DFT results

Within LDA, the (100) surface of TaAu5 (C2/m) (6.0 Å film) is found to have a WF of 4.68 eV. Within mBEEF, N substituting for O (next to 2 Te) in CaTeO4 (Pbcn) (1 in 32) is found to have a net spin magnetization integrated over the cell of 1 μ_B and a largest local magnetic moment (spin contribution) of 0.617 μ_B. Within BEEF-vdW, a neutral Cr vacancy in CrNi7 (Fm-3m) (32-atom cell, Ni-rich) (remark: doubtful: it includes the strain energy of another functional's geometry) is found to have a formation energy E_f of 0.90 eV. tetragonal Mg4CeNdSi4 (I4/mmm, no. 139) was studied in SevenNet-0 (machine-learned potential), where its mean atomic volume equals 20.9 Å³ per atom. Fe substituting for Al (next to 8 Al and 4 W) in W4PtCuAl10 (I4/mmm) (10% Fe) was studied in r2SCAN+SOC, where its near-Fermi-level density of states (DOS, window half-width ≈ 0.4 eV) equals 0.438 states/eV per atom, its net spin magnetization integrated over the cell equals 4.526 μ_B, its largest local magnetic moment (spin contribution) equals 3.057 μ_B and its maximum absolute site-resolved orbital moment m_orb equals 0.086 μ_B. Within PET-OMat-S (machine-learned potential), hexagonal La3RuIn (P6_3/mmc, no. 194) is found to have a mean atomic volume of 30.7 Å³ per atom. Ru substituting for V in CV2 (P-3m1) (1 in 18) was studied in PBEsol, where its near-Fermi-level density of states (DOS, window half-width ≈ 0.4 eV) equals 0.585 states/eV per atom. Within vdW-DF3-opt1, Co substituting for V in V (Im-3m) (3.12% Co) is found to have a near-Fermi-level density of states (DOS, window half-width ≈ 0.4 eV) of 1.551 states/eV per atom. Within r2SCAN, orthorhombic CdHg3ZnSe5 (Imm2, no. 44) is found to have a calculated occupied-unoccupied gap of 0.028 eV. Within HSE06, a thin (001)-oriented layer of GaBr2 (about 10 Å thick) is found to have an electron affinity (EA) of 3.29 eV. The (110) surface of monoclinic SrPt2In2 (C2/m, no. 12) (12.1 Å film) was studied in BLYP, where its WF equals 3.85 eV. Within r2SCAN, Cu substituting for Mg in BaMgF4 (Cmc21) (1 in 4) is found to have a net spin magnetization integrated over the cell of 1 μ_B and a largest local magnetic moment (spin contribution) of 0.789 μ_B. The (010) surface of monoclinic Ba2Bi2O2Te3 (C2/m, no. 12) (6.5 Å film) was studied in optPBE-vdW (remark: doubtful: it includes the strain energy of another functional's geometry), where its γ_surf equals 0.70 J/m². Within v2-sregTM, monoclinic Fe4SeS5 (C2, no. 5) is found to have a near-Fermi-level density of states (DOS, window half-width ≈ 0.4 eV) of 0.675 states/eV per atom. Nb substituting for Ta (site 4 of 4) in a sheet of Ta4WSe10 (1 in 8) was studied in r2SCAN, where its cell length a equals 3.440 Å, its unit-cell edge length b equals 14.99 Å, its thickness between the outermost atoms equals 3.417 Å, its mean dopant-site bond length (CN = 6) equals 2.610 Å and its relative change in area per atom equals 0.116 %. Within r2SCAN, monoclinic Hf5ZrIr4Cu2 (C2/m, no. 12) is found to have a D_calc of 15.14 g/cc, an average distance from each atom to its closest neighbor of 2.801 Å, a cell length a of 9.140 Å, a unit-cell edge length b of 6.568 Å, a c-axis lattice parameter of 7.236 Å and a conventional-cell β of 108.4 deg.